DFT results

Task: estimate the r²SCAN+SOC result for the tetragonal MgHf2Ir3 (101) surface (space group P4/mmm) (t_film = 12.0 Å).
Answer: electron work function 3.66 eV

Q: What does MACE-MPA-0 (machine-learned potential) give for orthorhombic Zr2TiV6Mn3 (space group Immm)?
A: The formation energy per atom is -0.05 eV per atom.

Q: What does r²SCAN give for a neutral Ag vacancy defect in rhombohedral Mg4Pt2Ag (space group R-3m) (28 atoms per supercell)?
A: The avg. 1NN radial relaxation around the defect (+ outward, − inward) is -0.037 Å and the maximum host-atom displacement is 0.117 Å.

Q: What does HSE12 give for substitutional Se on the Te site (site 1 of 2) in monoclinic W3S4Te2 (space group Cm) (1 in every 6 substituted)?
A: The calculated max. energy gap near E_F is 1.502 eV and the calculated highest occupied to lowest unoccupied eigenvalue gap is 1.502 eV.

Q: What does HSE06 give for trigonal ScHf3N2 (space group P-3m1)?
A: The near-Fermi-level density of states (DOS, window half-width ≈ 0.4 eV) is 0.520 states/eV per atom.

Q: What does LAK give for orthorhombic Sc4P3S (space group Cmmm) (remark: doubtful: it includes the strain energy of another functional's geometry)?
A: The formation energy per atom is -1.77 eV per atom.

Q: What does r²SCAN give for trigonal Au2Cu3InSn6 (space group P-3m1)?
A: The unit-cell parameter a is 4.320 Å, the length of lattice vector c is 16.00 Å, the ρ_calc is 9.062 g/cm³, the mean nearest-neighbour (NN) spacing is 2.693 Å and the closest atom–atom distance is 2.612 Å.

Q: What does r²SCAN give for the (101) surface of MoPt3Cu2 (space group P4/mmm) (10.7 Å film)?
A: The electron work function is 5.05 eV.

Task: estimate the HSE06 result for a neutral Si-on-Mn antisite defect in Sr2MnSi2O7 melilite (48-atom host supercell, chemical potentials taken from the elemental phases) (remark: doubtful: it includes the strain energy of another functional's geometry).
Answer: formation energy E_f 3.38 eV

Task: estimate the PET-MAD-S 1.6 (machine-learned potential) result for tetragonal NaLi5Te2F2 (space group I4/mmm).
Answer: formation energy per atom -1.90 eV per atom

Task: estimate the r²SCAN+rVV10 result for the rhombohedral Pd2NiAu (11-20) surface (space group R-3m) (t_film = 5.5 Å).
Answer: net magnetization 0.38 μB/atom

Task: estimate the r²SCAN result for a neutral Sn-on-In antisite in Au4Ag5InSn2 (space group P3m1) (48-atom cell).
Answer: avg. 1NN radial relaxation around the defect (+ outward, − inward) 0.020 Å and maximum host-atom displacement 0.045 Å

Task: estimate the PBEsol result for orthorhombic Cu5Hg2Al (space group Fmmm).
Answer: volume per atom 14.0 Å³ per atom

Q: What does BEEF-vdW give for monoclinic Ca2La2InSnGe4 (space group P2/m)?
A: The near-Fermi-level density of states (DOS, window half-width ≈ 0.4 eV) is 0.424 states/eV per atom and the ΔH_mix relative to La4InSnGe4 (P4/m) and Ca4InSnGe4 (P4/m) is -16.50 meV per atom.

Task: estimate the PET-OMat-S (machine-learned potential) result for Cu4C4N4Se3S (space group R3m).
Answer: Debye temperature Θ_D from the average sound velocity 276.7 K

Task: estimate the HSE06 result for the rhombohedral Zr2GaN (11-20) surface (space group R3m) (t_film = 9.7 Å).
Answer: calculated band gap 0.00 eV

Q: What does r²SCAN give for the monoclinic Ba3Au4Cu2 (010) surface (space group C2/m) (t_film = 4.6 Å)?
A: The mean nearest-neighbour (NN) spacing is 2.760 Å, the film thickness measured between the outermost atomic centers is 2.382 Å and the closest atom–atom distance is 2.497 Å.

Task: estimate the r²SCAN result for the hexagonal Hf2As (10-10) surface (space group P-62m) (t_film = 12.5 Å).
Answer: surface energy 1.45 J/m2

Task: estimate the PBEsol result for the (110) surface of CaCuBi (space group F-43m) (7.0 Å film).
Answer: mean nearest-neighbour (NN) spacing 2.745 Å, film thickness measured between the outermost atomic centers 5.458 Å and closest atom–atom distance 2.578 Å

Q: What does HSE06 give for the tetragonal MnIr4 (001) surface (space group I4/m) (t_film = 3.8 Å) (remark: not the ground state; doubtful)?
A: The near-Fermi-level density of states (DOS, window half-width ≈ 0.2 eV) is 0.829 states/eV per atom and the spin polarization ratio near the Fermi energy is 6.89 %.

Task: estimate the r²SCAN result for a neutral Rh vacancy in LaRhPdGa2 (space group P4/nmm) (30-atom cell, from the pure elements).
Answer: formation energy E_f 1.79 eV

Q: What does HSE06 give for substitutional Fe on the Nb site in monoclinic VNb2TaO8 (space group P2/m) (1 in every 4 substituted)?
A: The near-Fermi-level density of states (DOS, window half-width ≈ 0.4 eV) is 0.003 states/eV per atom, the net spin magnetisation per cell is 9 μB and the largest single-site spin moment (m_max) is 3.549 μB.

Task: estimate the PBEsol result for the trigonal HfZrCTe (11-20) surface (space group P-3m1) (t_film = 3.5 Å).
Answer: near-Fermi-level density of states (DOS, window half-width ≈ 0.2 eV) 0.790 states/eV per atom

Task: estimate the PBEsol result for orthorhombic CdHg3ZnSe5 (space group Imm2).
Answer: lowest q = 0 optical phonon frequency ν_opt (minus sign if imaginary) 19.56 cm⁻¹